Calculated properties

HfMoSe3Te (Pm) by r²SCAN+rVV10 => volume 24.8 Å³/atom
NiAg6Al (P4/mmm, tetragonal) by DFT-HSE06 => calculated band gap 0.00 eV
Mg2Cu (Fm-3m, cubic) by DFT (LDA) (remark: without LO-TO splitting) => highest zone-center phonon frequency 241 cm-1
Co3Ni2AgIn2 (R3m, rhombohedral) by DFT-PBEsol => volume 13.5 Å³/atom
Rb2AsSiH (P21/m, monoclinic) by PET-MAD-S 1.6 (machine-learned potential) => bulk modulus 23 GPa
CoCuO4 (I41md, tetragonal), pressurized to 16 GPa by DFT-HSE06 => calculated band gap 0.00 eV
LuScH2Br4 (P-62m) by SevenNet-l3i5+D3(BJ) (machine-learned potential) => shear modulus (Hill average) 20.63 GPa, Young's modulus (Hill average) 52.07 GPa, highest zone-centre vibration of the computed cell 1498 cm⁻¹, energy relative to the P-6m2 order -4.785 meV/atom, Poisson's ratio (Hill average) 0.262
ZnCd3S4 (P-43m) by DFT-HSE06 => calculated smallest direct gap 2.344 eV
NaPbSb (P63mc) by DFT-r2SCAN => formation energy -0.33 eV/atom
NbV2P (Cmcm, orthorhombic) by DFT-r2SCAN => formation energy -0.78 eV/atom
Na6AsPS8 (Pm, monoclinic), uniaxial [001] strain of -1% by r²SCAN+rVV10 (remark: doubtful) => mean electron effective mass 2.01 m_e
LuPdAl (Pnma, orthorhombic), uniaxial [001] strain of -3% by DFT-HSE06 => density of states within about 0.4 eV of the Fermi level 0.345 states/eV per atom, energy relative to the unstrained cell 4.550 meV/atom, uniaxial stress, positive in tension -2.607 GPa
Ag2SiSeTe2 (Cmc21, orthorhombic) by TPSS => mean electron effective mass 0.10 m_e
MgO (Pm-3m) by AFQMC => cohesive energy 4.335 eV/atom; vs experiment: MgO (Fm-3m): cohesive energy 998.57 kJ/mol (standard enthalpy of atomisation at 298 K)
VCuIn2 (P4/mmm, tetragonal) by N12 => density of states within about 0.2 eV of the Fermi level 0.559 states/eV per atom, mean Fermi velocity 2.994 10⁵ m/s, shear modulus (Hill average) 48.35 GPa, Young's modulus (Hill average) 126.5 GPa, elastic constant C11 171.1 GPa, elastic constant C12 64.98 GPa
Au4Ga4TeSe7 (Pm, monoclinic) by DFT-r2SCAN => hole mass (harmonic mean over directions) 0.452 m_e